Calculated properties

At the r²SCAN level, BaRuIrO<sub>6</sub> in P312, no. 149 shows a single-axis rms displacement u<sub>rms</sub> (Ba, 0 K) of 0.040 Å, a single-axis rms displacement u<sub>rms</sub> (Ru, 0 K) of 0.032 Å, a single-axis rms displacement u<sub>rms</sub> (Ir, 0 K) of 0.029 Å and a single-axis rms displacement u<sub>rms</sub> (O, 0 K) of 0.058 Å. At the r2SCAN+rVV10 level, Ba8Pd3Au in R-3m shows an absolute value of the nuclear quadrupole coupling constant of gold of 81.9 MHz and a maximum gold nuclear quadrupole resonance (NQR) frequency of 41.0 MHz. According to HSE06+SOC, YPtGe<sub>2</sub> in Immm, no. 71 has an intrinsic thermopower at 300 K of 3 uV/K and an intrinsic thermopower at 600 K of 7 uV/K. At the r2SCAN+rVV10 level, ML MoSSe (S side down) in contact with Rh (110) shows a sheet-induced vacuum level shift of -0.328 eV.